Calculated properties

When the reaction Ru(C6H6)(chd)(g) + 3 CH3OH(g) → Ru(s) + 2 cyclo[CH2CH2CH2CH2CHCH](g) + 3 HCHO(g) (chd: 1,3-cyclohexadiene) is calculated with ωB97M(2) with measured sublimation enthalpies (remark: the same calculation in ωB97M-V missed its lab check), the reaction enthalpy ΔH at T = 298 K is 0.49 eV.
We ran ωB97M(2) with measured sublimation enthalpies on the reaction Mo(N(CH3)2)4(g) + 4 CH3OH(g) → Mo(s) + 4 HCN(g) + 4 CO(g) + 12 H2(g) + 4 CH3(g) (remark: the same calculation in ωB97M-V missed its lab check) and found that its reaction enthalpy ΔH at T = 298 K is 14.62 eV.